Compound; Symmetry; Case; Method; Result; experimental value
Ni2LuSi2; I4/mmm; -2% biaxial strain parallel to (001); r²SCAN; lowest optical phonon at the zone centre (negative if imaginary) 148.5 cm⁻¹; -
marcasite-type RuTe2; Pnnm; +1.2% axial strain in the [100] direction; PBE; lowest optical phonon at the zone centre (negative if imaginary) 98.80 cm⁻¹; -
HfTi4NbC6; P3m1; -; PET-MAD-S 1.6 (machine-learned potential); lowest optical phonon at the zone centre (negative if imaginary) 99.53 cm⁻¹; -
Si2CGe; P-4m2; +1% biaxial strain in the (001) plane; PBE; lowest optical phonon at the zone centre (negative if imaginary) 147.5 cm⁻¹; -
LaRu3Si2; P6/mmm; -1.5% uniaxial strain along [0001]; PBE; lowest optical phonon at the zone centre (negative if imaginary) 51.43 cm⁻¹; -
ordered Sn0.25Ge0.125Si0.625; Cm; -; PBEsol; lowest optical phonon at the zone centre (negative if imaginary) 28.30 cm⁻¹; -
AlPrO2S; P4/mmm; -; PET-OMat-S (machine-learned potential); lowest optical phonon at the zone centre (negative if imaginary) -204.4 cm⁻¹; -
AlGa5N6; P3m1; -3.6% biaxial strain parallel to (10-10); r²SCAN; "lowest optical phonon at the zone centre (negative if imaginary) 78.55 cm⁻¹; mean electronic relative permittivity 5.052; long-wavelength refractive index (mean over directions) 2.248"; -
ordered Mg0.5Zn0.5O; R-3m; uniaxially strained by +3% along [11-20], zero transverse strain; PBEsol; "lowest optical phonon at the zone centre (negative if imaginary) 101.7 cm⁻¹; mean electronic relative permittivity 4.189; long-wavelength refractive index (mean over directions) 2.047"; -
I-AuBr; -; -; r²SCAN+D3(BJ); "lowest optical phonon at the zone centre (negative if imaginary) 15.37 cm⁻¹; mean electronic relative permittivity 5.167"; -
Rh3ScC; Pm-3m; using the ErRh3C cell parameters; PBEsol; lowest optical phonon at the zone centre (negative if imaginary) 123.6 cm⁻¹; -
Al4PAs3; Cm; on the lattice of Ga4PAs3; GFN1-xTB (tight binding); lowest optical phonon at the zone centre (negative if imaginary) 61.38 cm⁻¹; -
CdHgSSe; R3m; +1.6% uniaxial strain along [0001]; LDA; lowest optical phonon at the zone centre (negative if imaginary) 29.15 cm⁻¹; -
Th2SbN2; I4/mmm; (001) biaxial strain, ε∥ = -3%, ε⊥ = 0; PBEsol; lowest optical phonon at the zone centre (negative if imaginary) 84.92 cm⁻¹; -
LiF; Fm-3m; +1% biaxial strain parallel to (001); PBE; "lowest optical phonon at the zone centre (negative if imaginary) 242.8 cm⁻¹; mean electronic relative permittivity 2.041; long-wavelength refractive index (mean over directions) 1.429; birefringence (extraordinary less ordinary index) 0.000"; "unstrained LiF (Fm-3m): refractive index 1.327 (at 5000 nm); unstrained LiF (cubic, Fm-3m): electronic permittivity 1.9"
AlVLa2O6; P4/mmm; -; MACE-MPA-0 (machine-learned potential); lowest optical phonon at the zone centre (negative if imaginary) 38.93 cm⁻¹; -
layered LiCoO2; R-3m; -; BLYP; lowest optical phonon at the zone centre (negative if imaginary) 183.1 cm⁻¹; -
AlCuCo; P3m1; -; PBEsol; lowest optical phonon at the zone centre (negative if imaginary) 112.3 cm⁻¹; -
ordered Cd0.75Hg0.25Te; P3m1; -; PET-OMAD-S (machine-learned potential); lowest optical phonon at the zone centre (negative if imaginary) 18.11 cm⁻¹; -
Ir6TaGeSi; P-6; -; MACE-MPA-0 (machine-learned potential); lowest optical phonon at the zone centre (negative if imaginary) 26.84 cm⁻¹; -
α-quartz SiO2; P3_121; +2% biaxial strain parallel to (0001); PBE; lowest optical phonon at the zone centre (negative if imaginary) 95.82 cm⁻¹; -
IrPt3Si4; Pm; -; PET-OMat-S (machine-learned potential); lowest optical phonon at the zone centre (negative if imaginary) 28.06 cm⁻¹; -
ordered ZnSe0.875Te0.125; R3m; -; PET-OMat-S (machine-learned potential); lowest optical phonon at the zone centre (negative if imaginary) 23.98 cm⁻¹; -
B1 NbC; -; -1.6% biaxial strain parallel to (001); LDA; lowest optical phonon at the zone centre (negative if imaginary) 526.9 cm⁻¹; -